Simulation summary

| Compound | Space group | System | Method | Remark | Result |
|---|---|---|---|---|---|
| hydroxyl-covered β-Ga2O3(010) slab with 5.8 terminal and 5.8 bridging OH per nm² of surface | - | N atom (in C6H18N3Zr; bonded to 2 C and Zr; one of 2 alike) of the adsorbed product of the step O-H* + Zr(NMe2)4 → O-Zr(NMe2)3* + HNMe2, θ = 0.73 nm⁻² | r2SCAN ΔSCF on r2SCAN+rVV10 geometries | its lab check passed, but had no case like this; the product may have lower forms | binding energy E_b of the nitrogen 1s level with respect to the vacuum level of the surface without adsorbates (calibrated to one measured line) 402.09 eV |
| clean rutile TiO2 (110) surface | - | ordered monolayer of the sulfonic acid C18H38O3S (R-SO3H → RSO3* + H*, R = octadecyl, H* on a surface anion), 3.49 molecules/nm², 2 per cell | rev-vdW-DF2 | this kind of calculation missed its lab check; sensitive to the slab's thickness; such changes were mostly too negative | vacuum level shift ΔE_vac on coating, excluding band bending -0.70 eV |
| CoAl(110)/wz-Ga0.67Sc0.33N(0001)/CoAl(110) stack in short circuit | - | 8-cation-plane film, minority cations ordered in zigzag chains, CsCl-prototype CoAl strained to the film's in-plane lattice, idealized abrupt single-domain geometry, layer index increasing along P | r2SCAN+rVV10 | not checked against measurements; the electrode is strained by up to 6.6% | out-of-plane polar shift between the cation and anion sublattices at cation layer 1 0.65 angstrom; out-of-plane polar shift between the cation and anion sublattices at cation layer 2 0.60 angstrom; out-of-plane polar shift between the cation and anion sublattices at cation layer 3 0.60 angstrom; out-of-plane polar shift between the cation and anion sublattices at cation layer 4 0.60 angstrom; out-of-plane polar shift between the cation and anion sublattices at cation layer 5 0.60 angstrom; out-of-plane polar shift between the cation and anion sublattices at cation layer 6 0.60 angstrom |
| the reaction Al(CH3)2Cl* → Al(CH3)Cl* + CH3* on Al/Rh-terminated RhAl(110) precovered with 3.0 CH2CHCH2 per nm² | - | 1.01 nm² cell | r2SCAN+rVV10//rev-vdW-DF2 | the same calculation in rev-vdW-DF2 missed its lab check on clean surfaces' barriers; the barrier may be too high, as the path starts above the reactants' lowest state | activation energy (E_a) relative to the adsorbed reactant state 1.01 eV; transition-state energy relative to the gas-phase reactant -0.71 eV; ΔΔE_TS (covered − clean, each vs. gas phase) 1.13 eV |
| vacuum-separated ZrO2 (001) slab containing 6 cation layers and constructed from the monoclinic structure (space group P21/c) | - | 2×1 cell, bare faces, 2 neodymium in place of zirconium and 1 oxygen vacancy per 54 Å² cell, dopants in the first cation layer from the surface | one-shot HSE06 on r2SCAN+rVV10 orbitals and geometries | not checked against measurements; includes a lasting rearrangement of the host; the k-mesh can miss a band edge; 4f levels left out | ionisation potential of the dopant-side surface 6.94 eV; far-side ionization potential (IP) 8.84 eV; EA (surface nearest the dopants) 1.61 eV; electron affinity (EA) at the face farther from the dopants 3.52 eV; calculated bandgap (counting any surface states) 5.32 eV |
| amorphous In-Ga-Zn oxide (In:Ga:Zn = 2:3:1) | - | O atom (bonded to 3 In and 1 Ga at 1.87 to 2.41 Å), defect-free, quenched sample 5 | r2SCAN with semicore states | such values missed their lab check; a learned potential made the glass | ¹⁷O quadrupole coupling constant (C_Q) 3.93 MHz |
| inward migration of S at the TaSi2(10-12) surface with Si termination | - | 1.0 S/nm², most stable site at depth ≤ 2.15 Å → most stable site at 2.15–4.3 Å depth | rev-vdW-DF2 | not checked against measurements; a host atom moved far off its site; metastable, as a structure with a displaced host atom lies over 1 eV lower; the saddle leads to a state with a displaced host atom; not the effective barrier, as the route passes a lower minimum that would trap the atom | E_TS − E_IS without zero-point energy 1.15 eV |
| gas-phase reaction Cu(nacnac)(NH3) → Cu(nacnac) + NH3 | - | nacnac: N,N'-dimethyl-2,4-pentanediiminato | ωB97M-V//PBE0-D3(BJ) | this method missed its lab check | reaction free energy at 500 K and 1 bar 5 kJ/mol; reaction free energy at 700 K and 1 bar -22 kJ/mol |
| a-Al2O3/a-InGaZnO4 interface with a nearby oxygen vacancy | - | in the amorphous InGaZnO4, 2.5 Å away from interface 2 | hybrid DFT (HSE06) | one site in one model; one charge is only metastable; the defect moves or rebonds away from this site; a lower state of another sort isn't counted; a nearby site is lower; a lower structure may be missing; this method missed its lab check | +2/+1 trap level above the valence band edge of amorphous InGaZnO4 4.59 eV |
| homogeneous gas-phase protolytic reaction between Pt(CH3O)F5 and CH3OH producing Pt(CH3O)2F4 and HF | - | - | ωB97X-D3(BJ) | a species has a lower, rearranged form | transition-state entropy at 298 K and 1 bar relative to the separated reactants, triplet path, step 2 of 2 -149.1 J/(mol K); ΔZPE‡ of step 2 of 2, triplet, vs. separated reactants -7.2 kJ/mol |
| HI adsorbed on the Ru(0001) surface precovered with 2.9 × 10^14 PF3/cm² | - | cell cross-section 1.02 nm^2 | optB88-vdW//rev-vdW-DF2 | the same calculation in rev-vdW-DF2 missed its lab check on clean surfaces | chemisorption or physisorption energy (negative if bound) -0.99 eV |
| gaseous GeCpMe3 | - | name: (cyclopentadienyl)trimethylgermane | binary-encounter-Bethe (BEB) theory on G0W0 levels//ωB97X-D3(BJ) | not checked against measurements | peak position of the electron-impact ionization cross section 68 eV |
| α-quartz SiO2 | P3_221 | P-vacancy pair (P_Si–V_Si), spin magnetic moments of 0 and 1 μB in charge states -1 and -2, respectively | DFT (r2SCAN) | one charge is never the lowest (negative U) | configuration-coordinate difference ΔQ between the q = -1 and q = -2 equilibrium geometries 9.08 amu^½ Å; largest atomic displacement between the -1 and -2 charge states 1.04 angstrom |
| HF attack on an In(OH)2(H2O)-PH2 cluster representing InP with In–P bond rupture in aqueous medium | - | plus 4 explicit H2O, etchant conc. 1 M, route beginning with attachment of the incoming group to the metal | ωB97M-V/C-PCM//B3LYP-D4 | this method missed its lab check; includes the metal's uptake of water; the metal may hold too few waters | ΔG(separated reactants → product complex) at 25 °C -22.2 kJ/mol |
| bare, unpassivated (10-10) AlN | - | F atom (in C5H2F5O2; bonded to C, and to Al of the surface) of reacted hexafluoroacetylacetone (enol) (split into C5H2F5O2 (on Al and N) and F (on Al)), θ = 1.08 nm⁻² | PBEsol ΔSCF on r2SCAN+rVV10 geometries | not checked against measurements; other products may be lower | F 1s chemical shift relative to F bonded to C in gas-phase Hhfac, mean over 3 alike atoms -1.47 eV |
| MgO | Fm-3m | N on O's site next to Na on Mg's site, charge -1, spin 1/2, about C4v symmetry, nucleus: O with 6 Mg at 2.08 to 2.13 Å, 3.01 Å from the atom with the most spin, mean of 4 alike | r2SCAN on HSE06 geometries | in a test radical the isotropic part was over 25% off the all-electron value | isotropic part of the ¹⁷O hyperfine tensor 2.05 MHz; ¹⁷O dipolar hyperfine coupling T (A∥ = a_iso + 2T) -0.14 MHz |